{"formula": "zinc-blende BP", "sg": "F-43m", "case": "Cr on B's site, neutral, 3 unpaired electrons", "xc": "HSE06", "remark": "rough, as its electronic state depends on the k-points", "distance from Cr to P (the 4 nearest P) [Å]": 2.20}